Calculated properties

[DFT (PBEsol)] monoclinic Cu₃AgZn₂Si₂S₈ (space group C2): formation energy = -0.57 eV atom⁻¹
[DFT (PBEsol)] rhombohedral ZrPtNi₃Pd (space group R3m): formation energy = -0.49 eV atom⁻¹
[DFT-LDA] orthorhombic Fe₂Pd₃Pt₃ (space group Fmmm) (remark: not the ground state): formation energy = -0.10 eV atom⁻¹
[DFT (PBEsol)] tetragonal ZnSnBi₂ (space group I4̄2d): formation energy = 0.11 eV atom⁻¹